Computed values

Within RPBE//r²SCAN+rVV10, the etch step *Ni + *F → NiF(g) (the Ni is an adatom, and takes F from the terrace) on Ni(111) with 1.2×10¹⁴ F/cm² on its terrace (0.83 nm^2 surface supercell) (remark: not checked against measurements; the open-shell product is less sure) is found to have a ΔE to the separated products of 2.17 eV and a desorption energy of the product molecule of 2.43 eV. Within transition-state theory on rev-vdW-DF2//r²SCAN+rVV10, the reaction Si3H8(g) → Si2H5* + SiH3* (dissociative adsorption) at two top atoms that face each other across a trough (bare Si and bare Si) on otherwise hydrogen-covered silicon (110) surface (periodic surface cell, 1.25 nm²) (remark: r2SCAN+rVV10 missed its lab check on barriers) is found to have a log10[k(400 °C)/s⁻¹], starting from the adsorbed state of 9.5, a log10[k(600 °C)/s⁻¹], starting from the adsorbed state of 10.3, a log10[k(800 °C)/s⁻¹], starting from the adsorbed state of 10.8 and a log10[k(1000 °C)/s⁻¹], starting from the adsorbed state of 11.2. Within r²SCAN on HSE06 geometries, the oxygen-calcium pair (O_N–Ca_Al) in AlN (charge +1, spin 1/2, about C1 symmetry, nucleus: N with 4 Al at 1.86 to 1.90 Å, 2.8 Å from the atom with the most spin) (remark: in a test radical the isotropic part was over 25% off the all-electron value) is found to have an isotropic hyperfine parameter A_iso of ¹⁴N of 5.18 MHz and an axial part b of the ¹⁴N hyperfine interaction (A∥ = a_iso + 2b) of 3.91 MHz. Within PBEsol on HSE06 geometries, a Si vacancy (charge -2; 5.8 Å into the 4H-SiC from the interface at the Si face (0001) of 4H-SiC; nearest its centre are C at 1.9 Å, C at 1.9 Å and C at 2.1 Å) in a stack of SiO2 on the polar faces of 4H-SiC (remark: atoms' shifts narrowly missed their lab check; one small model of the interface) is found to have an initial-state ΔBE(C 1s) due to the defect (avg. of 2 atoms, 1.9 Å from defect center) of -2.25 eV, a defect-induced initial-state ΔE_B(C 1s) for one atom at a distance of 2.1 Å from the defect center of -1.11 eV, a defect-induced initial-state ΔE_B(Si 2p) for one atom at a distance of 2.3 Å from the defect center of 0.13 eV, a defect-induced initial-state ΔE_B(C 1s) for one atom at a distance of 2.5 Å from the defect center of -0.09 eV, an initial-state Si 2p core-level shift (CLS) in binding energy due to the defect for a single atom at 2.9 Å from its centre (3rd highest in value of 3 inequivalent sites there) of -1.28 eV and an initial-state ΔBE of Si 2p induced by the defect, mean of 2 atoms at 2.9 Å from the defect's centre, the 2nd most positive of 3 sorts at that distance of -1.16 eV. A C atom (in C2H5OSb; bonded to 2 H, O and C) of the adsorbed product of the step O-Sb(OEt)2* + H → O-Sb(OEt)* + EtOH (earlier: Sb(OEt)3 binds at O-H and loses OEt as EtOH) on α-cristobalite SiO2(101) with 4.9 single silanols per nm² (coverage 0.61 per nm²) was studied in r²SCAN on r²SCAN+rVV10 geometries (remark: the product may have lower forms), where its ground-state Bader charge of C equals 0.60 e. Within r²SCAN, an O atom (bonded to 3 Ga; 3.40 Å from the defect) at an O vacancy holding two H (charge +2; as one H on metal and a hydroxyl; the missing O was bonded to 3 Ga; nearest metals Ga at 1.9 Å, Ga at 2.3 Å, Ga at 2.5 Å, Ga at 2.7 Å and Ga at 2.9 Å) in am-Ga2O3 (remark: not checked against measurements; a learned potential made the glass; without the cell's charged background, about 0.2 eV higher per unit of positive charge; with the core hole its sign may differ) is found to have a ΔE_B(O 1s, initial state) with respect to the pristine-film O average of -0.02 eV and an O 1s binding energy shift without final-state effects, relative to the same atom in the absence of the defect of 0.26 eV. Within r²SCAN+rVV10, a 5-atom Fe cluster on the bare RuAl(110) surface (lowest-energy geometry found, no chemical reaction with the support) (remark: this method missed its lab check; the program warned about an electronic state; the slab's magnetism may be an artefact; its magnetic state differs between methods) is found to have an island binding energy per atom with respect to well-separated adatoms (> 0 if bound) of 0.22 eV, a single-atom removal energy, referenced to an isolated adatom on the surface of 0.50 eV, a formation energy per atom with respect to bulk metal of 0.51 eV, a cohesive energy per atom of the adsorbed cluster, including its bonding to the surface, vs. free atoms (positive = bound) of 4.38 eV and a splitting energy into 3-atom + 2-atom adsorbed clusters of 0.66 eV. polar orthorhombic (Pca21) HfO2 with Si on 6.25% of the cation sites and Sn on 6.25% of the cation sites (zero stress, one Hf28Si2Sn2O64 special quasirandom structure (SQS)) was studied in r²SCAN+rVV10 (remark: the polar phase is strongly distorted), where its mean static dielectric constant at fixed strain equals 24.5, its long-axis (a) static dielectric constant, strain-clamped equals 17.0, its low-frequency dielectric constant along [010], clamped cell equals 25.7 and its static relative permittivity ε_r along the polar c-axis at constant strain equals 30.8.